First-principles data

A neutral O vacancy in monoclinic Pb3GeO5 (P2_1) (at the O-rich extreme) was studied in r2SCAN meta-GGA, where its defect formation energy equals 3.31 eV. Within HSE06 hybrid DFT, tetragonal BaMgSbF (P4/nmm) is found to have a calculated band gap of 1.75 eV. tetragonal ZrGeO4 (I4_1/a) was studied in HSE06 hybrid DFT, where its calculated least direct gap equals 5.96 eV and its calculated band gap with spin-orbit coupling equals 5.80 eV. Within r2SCAN meta-GGA, orthorhombic Sr3In2O6 (Pmc2_1) is found to have an energy of formation of -2.45 eV per atom. Within DFT (PBEsol), a (2 2 1)-oriented surface of orthorhombic Zr4N (Cmce) is found to have a surface energy of 1.92 J/m². As measured, Mg2SiO4 (forsterite, Pnma) has a band gap of 8.8 eV. Within HSE06 hybrid DFT, modified spinel Mg2SiO4 is found to have a calculated band gap of 6.67 eV. triclinic FeIn8(PF6)7F6 (P1) was studied in r2SCAN meta-GGA, where its volume equals 15.3 Å³ per atom. orthorhombic Ba2Sn (Pnma) was studied in r2SCAN+rVV10, where its energy of formation equals -0.79 eV per atom. orthorhombic Mn3Al4 (Immm) was studied in revTPSS, where its energy of formation equals -0.24 eV per atom. Within r2SCAN meta-GGA, the (20-1) surface of Cu2In2Se3S (C2) is found to have a surface energy of 0.45 J/m². Zr3Zn2O (P4132) was studied in r2SCAN meta-GGA (remark: the magnetic order is undecided), where its net moment equals 0.10 μB per atom. Within r2SCAN meta-GGA, cubic LaPd3Te4 (Pm-3n) is found to have a density of 7.43 g/cm³, an energy above competing phases of 98 meV/atom, a cohesive energy of 3.92 eV/atom and a states at Fermi level of 0.37 per eV per atom. orthorhombic K2Au3Pb (Pmma) was studied in r2SCAN meta-GGA, where its net moment equals 0.00 μB per atom. Within r2SCAN meta-GGA, a (0 1 3)-oriented surface of orthorhombic WNi2 (Immm) (nonmagnetic calculation) is found to have a surface energy of 2.96 J/m². Within r2SCAN meta-GGA, orthorhombic WIr2 (Immm) is found to have a net moment of 0.00 μB per atom. Within r2SCAN+rVV10, orthorhombic Sc7SbS5 (Cmcm) is found to have an elongation of the equilibrium shape of 1.26, a flatness of the equilibrium shape of 1.06, a share of the equilibrium shape on its main form of face of 55 %, a mean surface energy of the equilibrium shape of 1.03 J/m², a formation energy of a 5 nm particle of -1.693 eV per atom and a sphericity of the equilibrium shape of 0.87. Within r2SCAN meta-GGA, orthorhombic Li3Ca2 (Fdd2) is found to have a net moment of 0.00 μB per atom. triclinic Rb2SnO2 (P-1) was studied in G₀W₀@r2SCAN (with r2SCAN's spin-orbit coupling added), where its calculated least direct gap by G0W0 with spin-orbit coupling equals 3.21 eV and its calculated excess of the least direct gap over the band gap by G0W0 with spin-orbit coupling equals 0.00 eV. Within DFT (PBEsol), Hf2InC MAX phase is found to have a volume of 17.2 Å³ per atom. triclinic Cu8In4Al4PTe15 (P1) was studied in r2SCAN meta-GGA, where its net moment equals 0.00 μB per atom. Sr15Cu8CoO24 (C2) was studied in r2SCAN+U, where its density equals 5.50 g/cm³ and its energy above competing phases equals 38 meV/atom. orthorhombic YCoGe (Pnma) was studied in r2SCAN meta-GGA, where its volume equals 17.9 Å³ per atom. Within DFT (PBEsol), the (12-31) surface of Ta3AsTe3 (P63/m) is found to have a surface energy of 0.93 J/m². Within r2SCAN meta-GGA, ErFe8Al4 (I4/mmm) is found to have a bulk modulus of 121 GPa.